Calculated properties

Q: What does PET-OMat-S (machine-learned potential) give for 1T-ZrSe2 (space group P-3m1) (remark: doubtful: it includes the strain energy of another functional's geometry)?
A: The relative energy E$_{rel}$ (reference: P21/c structure) is -112.0 meV/atom.

Q: What does DFT-PBE give for orthorhombic Sr$_{2}$CaWO$_{6}$ (space group Pmmn, #59) (remark: doubtful: it includes the strain energy of another functional's geometry)?
A: The relative energy E$_{rel}$ (reference: P21/c structure) is 56.21 meV/atom.

Task: estimate the PBE+D3 result for tetragonal Ag$_{2}$Te (space group I4/mmm, #139) (remark: doubtful: it includes the strain energy of another functional's geometry).
Answer: relative energy E$_{rel}$ (reference: P21/c structure) 73.64 meV/atom

Task: estimate the DFT-PBE result for tetragonal HfO$_{2}$ (space group P4$_{2}$/nmc, #137).
Answer: relative energy E$_{rel}$ (reference: P21/c structure) 51.89 meV/atom

Q: What does DFT-PBE give for VNbO4 (space group I-4m2) (remark: doubtful: it includes the strain energy of another functional's geometry)?
A: The relative energy E$_{rel}$ (reference: P21/c structure) is 38.19 meV/atom.

Task: estimate the SevenNet-0 (machine-learned potential) result for rutile (TiO$_{2}$).
Answer: relative energy E$_{rel}$ (reference: P21/c structure) -31.39 meV/atom

Q: What does DFT-PBE give for ZrO2 (space group P42/nmc)?
A: The relative energy E$_{rel}$ (reference: P21/c structure) is 36.56 meV/atom.

Q: What does PET-OMat-S (machine-learned potential) give for tetragonal ZrS$_{2}$ (space group P4$_{2}$/nmc, #137) (remark: doubtful: it includes the strain energy of another functional's geometry)?
A: The relative energy E$_{rel}$ (reference: P21/c structure) is 154.5 meV/atom.

Q: What does DFT-PBE give for rhombohedral Na$_{3}$YCl$_{6}$ (space group R-3, #148) (remark: doubtful: it includes the strain energy of another functional's geometry)?
A: The relative energy E$_{rel}$ (reference: P21/c structure) is -2.85 meV/atom.

Task: estimate the rSCAN result for monoclinic NbNO (space group C2/m, #12) (remark: doubtful: it includes the strain energy of another functional's geometry).
Answer: relative energy E$_{rel}$ (reference: P21/c structure) 56.15 meV/atom

Task: estimate the AM05 result for WO3 (space group Pm-3m) (remark: doubtful: it includes the strain energy of another functional's geometry).
Answer: relative energy E$_{rel}$ (reference: P21/c structure) 21.25 meV/atom

Task: estimate the DFT-PBEsol result for hexagonal Ca$_{2}$GeO$_{4}$ (space group P6$_{3}$mc, #186).
Answer: relative energy E$_{rel}$ (reference: P21/c structure) 268.7 meV/atom

Task: estimate the LAK result for cubic HfSe$_{2}$ (space group Fm-3m, #225) (remark: doubtful: it includes the strain energy of another functional's geometry).
Answer: relative energy E$_{rel}$ (reference: P21/c structure) 291.5 meV/atom

Q: What does DFT-PBEsol give for tetragonal Bi$_{2}$O$_{3}$ (space group P-42$_{1}$c, #114)?
A: The relative energy E$_{rel}$ (reference: P21/c structure) is 30.24 meV/atom.

Q: What does MS2 give for cubic NaSb (space group F-43m, #216) (remark: doubtful: it includes the strain energy of another functional's geometry)?
A: The relative energy E$_{rel}$ (reference: P21/c structure) is 1086 meV/atom.

Task: estimate the DFT-r2SCAN result for tetragonal TcO$_{2}$ (space group P4$_{2}$/mnm, #136) (remark: doubtful: it includes the strain energy of another functional's geometry).
Answer: relative energy E$_{rel}$ (reference: P21/c structure) 60.65 meV/atom